Calculated properties

Calculations on Ag4BC3 in P-6m2, no. 187 with PBEsol (remark: doubtful: the cell and its end members may not have kept one structure) yield an energy relative to the composition-weighted average of AgB and AgC in their P63/mmc forms of -62.60 meV/atom. With LDA, we obtain for the (11-20) surface of NaNbO3 in R3c (8.1 Å film) an ionization energy of 7.5 eV. With PBE, we obtain for the (010) surface plane of Hf2Zr3C2N3 in Immm, no. 71 (6.8 Å thick layer) an E_vac − E_F of 2.4 eV. With PBE, we obtain for the (001) surface plane of NaCl-type lanthanum monotelluride (16.2 Å thick layer) a nearest-neighbor distance averaged over all atoms of 3.186 angstrom, a geometric slab thickness excluding atomic radii of 13.46 angstrom and a shortest interatomic distance d_min of 3.101 angstrom.